r2SCAN gives monoclinic InGa$_2$As$_3$ (Pm, no. 6) (Pm-ordered, unlike-pair fraction 44%) a formation energy from the elements of -0.41 eV per atom. PET-OMAD-S (machine-learned potential) gives trigonal Sn$_3$Ge$_4$Si$_5$ (P3m1, no. 156) a formation energy from the elements of 0.09 eV per atom. PBE predicts that cubic Ni$_2$CuSn (F$\bar{4}$3m, no. 216) has a formation energy from the elements of -0.05 eV per atom. PET-OMAD-S (machine-learned potential) gives monoclinic ordered Hf$_{0.625}$Zr$_{0.375}$N (Cm, no. 8) a formation energy from the elements of -1.96 eV per atom. PBE+D3(BJ) predicts that monoclinic W$_2$Sn$_2$S$_7$Se (Cm, no. 8) has a formation energy from the elements of -0.39 eV per atom. PBEsol predicts that hexagonal Ir$_2$GaAs (P$\bar{6}$m2, no. 187) has a formation energy from the elements of -0.19 eV per atom. RPBE predicts that tetragonal Zn$_4$GeSiO$_8$ (I$\bar{4}$, no. 82) (remark: doubtful: it includes the strain energy of another functional's geometry) has a formation energy from the elements of -1.64 eV per atom. r2SCAN gives monoclinic Ga$_2$AlInO$_6$ (Cm, no. 8) a formation energy from the elements of -2.29 eV per atom. LDA predicts that rhombohedral ordered Ta$_{0.4}$Nb$_{0.6}$C (R$\bar{3}$m, no. 166) has a formation energy from the elements of -0.70 eV per atom. vdW-DF-cx predicts that orthorhombic Hg$_2$ZnS$_2$Se (Imm2, no. 44) has a formation energy from the elements of -0.43 eV per atom. r2SCAN gives In4AsSb2P (Pm) a formation energy from the elements of -0.27 eV per atom. PBE+U predicts that cubic Rb$_4$MgMn$_3$F$_{12}$ (Im$\bar{3}$m, no. 229) has a formation energy from the elements of -3.15 eV per atom. PBEsol gives orthorhombic InBAsP (Pmm2, no. 25) a formation energy from the elements of 0.14 eV per atom. rVV10 gives PbSnCl6 (Pmma) a formation energy from the elements of -0.95 eV per atom. PBEsol predicts that HfZrTi4N6 (P3m1) has a formation energy from the elements of -1.92 eV per atom. MACE-MPA-0 (machine-learned potential) gives trigonal ordered NbSe$_{1.5}$Te$_{0.5}$ (P3m1, no. 156) (remark: doubtful: it includes the strain energy of another functional's geometry) a formation energy from the elements of -0.71 eV per atom. SevenNet-l3i5 (machine-learned potential) predicts that Nb2MoN3 (P-6m2) has a formation energy from the elements of -0.74 eV per atom. PBE+D3(BJ) predicts that hexagonal W$_3$VS$_4$Se$_4$ (P$\bar{6}$m2, no. 187) has a formation energy from the elements of -0.75 eV per atom. WC predicts that tetragonal ordered AuGa$_{1.5}$Al$_{1.5}$ (P$\bar{4}$m2, no. 115) (remark: doubtful: it includes the strain energy of another functional's geometry) has a formation energy from the elements of -0.08 eV per atom. PET-MAD-S 1.6 (machine-learned potential) gives orthorhombic ordered Ta$_{0.5}$Nb$_{0.5}$N (Imm2, no. 44) a formation energy from the elements of -1.34 eV per atom. PBE gives rhombohedral TiTaC$_2$ (R$\bar{3}$m, no. 166) a formation energy from the elements of -0.81 eV per atom. As measured, TiAl (δ) has a formation enthalpy of -73.9 kJ/mol. PBEsol gives TiAl (Pnma) a formation energy from the elements of -0.39 eV per atom. LAK predicts that rhombohedral TaSSe (R3m, no. 160) (remark: doubtful: it includes the strain energy of another functional's geometry) has a formation energy from the elements of -1.01 eV per atom. r2SCAN gives orthorhombic RbNbWO$_6$ (Imma, no. 74) a formation energy from the elements of -2.61 eV per atom.